DFT results

Compound & Space group & Method & Result \\
\hline
tetragonal LiScGeS₄ & P4₁22 & r²SCAN+rVV10 & volume 19.6 Å³ per atom \\
tetragonal Na₂HgO₂ & I4/mmm & r2SCAN & density 6.06 g/cm³; energy above competing phases -143 meV/atom; cohesive energy 2.87 eV/atom \\